crystal  symmetry  system  theory  remark  volume change (at 15% tensile strain) [%]  volume change (at 17.5% tensile strain) [%]  volume change (at 20% tensile strain) [%]
IrO$_2$  P4$_2$/mnm  rutile structure, uniaxial tensile stress along [001]  r2SCAN meta-GGA  run without spin, though a magnetic state lies lower at the highest stress; past the first instability in r2SCAN  8.0  9.4  10.8